With PBE, we obtain for the (010) surface plane of orthorhombic NaBiS2 (sodium bismuth sulfide) in Fdd2 (8.7 Å thick) an electron affinity χ of 3.8 eV. With r²SCAN+D3(BJ), we obtain for a sheet of HfPt2S6 in P-31m (1 layer) an electron affinity χ of 4.7 eV.